Computed values

Within r2SCAN+rVV10, antipolar orthorhombic (Pbca) Hf0.5Zr0.5O2 with Sr on 3.12% of the cation sites and compensating vacancies on 1.56% of the O sites (clamped to the polar phase's (001) plane at +1% biaxial strain, in its own lowest orientation, one quasi-random Zr16Hf15SrO63 cell) is found to have an average Bader charge of Sr of 1.60 e, an average Bader charge of Hf of 2.73 e, an average Bader charge of Zr of 2.69 e and an average Bader charge of O of -1.36 e.